Calculated properties

Crystal  Symmetry  Method  Remark  Bulk modulus [GPa]
CaAuAg  Imm2, no. 44  DFT (PBEsol)  -  70
La7YSe12  C2, no. 5  DFT (PBEsol)  -  38
Mn3Ni  Pm-3m  optB86b-vdW  doubtful  283
MgSc2Au  P4/mmm  hybrid DFT (HSE06)  -  72